DFT results

With PBEsol, we obtain for the (11-20) surface of HfZrCN in R3m (6.5 Å film) an electron work function of 2.99 eV.